hexagonal SiC (4H, P6₃mc) containing 7.6×10²⁰ N atoms/cm³ in place of 1.56% of the Si atoms (periodic array of neutral dopants, site beside 4 C (quasi-cubic), at the undoped r2SCAN lattice, site symmetry m, no spin-orbit coupling) was studied in r2SCAN meta-GGA (remark: not checked against measurements; another form is close in energy, and other methods may prefer it), where its calculated mean energy of the majority-spin N p level in the gap (above the valence band edge) equals 0.85 eV, its calculated bottom of the majority-spin N p level in the gap (above the valence band edge) equals 0.72 eV, its calculated top of the majority-spin N p level in the gap (above the valence band edge) equals 0.91 eV, its filling of the majority-spin N p level in the gap equals 100 % and its share on N of the majority-spin N p level in the gap equals 35 %. Within r2SCAN meta-GGA, 3C-SiC (F-43m) with N on 6.25% of the Si sites (3.0×10²¹ cm⁻³) (periodic array of neutral dopants, at the undoped r2SCAN lattice, site symmetry 3m, no spin-orbit coupling) (remark: not checked against measurements; the valence band edge is ill-defined) is found to have a calculated mean energy of the majority-spin N p level in the gap (above the valence band edge) of 1.04 eV, a calculated bottom of the majority-spin N p level in the gap (above the valence band edge) of 0.77 eV, a calculated top of the majority-spin N p level in the gap (above the valence band edge) of 1.30 eV, a filling of the majority-spin N p level in the gap of 100 % and a share on N of the majority-spin N p level in the gap of 36 %. F-43m 3C-SiC with 0.926% N occupancy of the Si site (4.5×10²⁰ cm⁻³) (periodic array of neutral dopants, at the undoped r2SCAN lattice, site symmetry 3m, no spin-orbit coupling) was studied in r2SCAN meta-GGA (remark: not checked against measurements), where its calculated mean energy of the majority-spin N p level in the gap (above the valence band edge) equals 0.98 eV, its calculated bottom of the majority-spin N p level in the gap (above the valence band edge) equals 0.93 eV, its calculated top of the majority-spin N p level in the gap (above the valence band edge) equals 1.00 eV, its filling of the majority-spin N p level in the gap equals 100 % and its share on N of the majority-spin N p level in the gap equals 36 %. Within LAK on r2SCAN geometries, diamond:N (Fd-3m host, 1.56% N occupancy of the C sites, 2.8×10²¹ dopants per cm³) (periodic array of neutral dopants, at the undoped r2SCAN lattice, site symmetry 3m, no spin-orbit coupling) (remark: not checked against measurements) is found to have a calculated mean energy of the majority-spin N p level in the gap (above the valence band edge) of 2.42 eV, a calculated bottom of the majority-spin N p level in the gap (above the valence band edge) of 2.21 eV, a calculated top of the majority-spin N p level in the gap (above the valence band edge) of 2.56 eV, a filling of the majority-spin N p level in the gap of 100 % and a share on N of the majority-spin N p level in the gap of 27 %. Within LAK on r2SCAN geometries, heavily N-doped 4H-SiC (P6_3mc) with 2.08% substitution on the Si sublattice (1.0×10²¹ cm⁻³) (periodic array of neutral dopants, site beside 4 C (hexagonal), at the undoped r2SCAN lattice, site symmetry 3m, no spin-orbit coupling) (remark: not checked against measurements; another form is close in energy, and other methods may prefer it) is found to have a calculated mean energy of the majority-spin N p level in the gap (above the valence band edge) of 1.12 eV, a calculated bottom of the majority-spin N p level in the gap (above the valence band edge) of 1.11 eV, a calculated top of the majority-spin N p level in the gap (above the valence band edge) of 1.13 eV, a filling of the majority-spin N p level in the gap of 100 % and a share on N of the majority-spin N p level in the gap of 35 %. 3C-SiC (space group F-43m) doped with 1.5×10²¹ cm⁻³ N occupying 3.12% of the Si sites (periodic array of neutral dopants, at the undoped r2SCAN lattice, site symmetry 3m, no spin-orbit coupling) was studied in HSE06 on r2SCAN geometries (remark: not checked against measurements; the valence band edge is ill-defined), where its calculated mean energy of the majority-spin N p level in the gap (above the valence band edge) equals 0.96 eV, its calculated bottom of the majority-spin N p level in the gap (above the valence band edge) equals 0.91 eV, its calculated top of the majority-spin N p level in the gap (above the valence band edge) equals 1.09 eV, its filling of the majority-spin N p level in the gap equals 100 % and its share on N of the majority-spin N p level in the gap equals 35 %.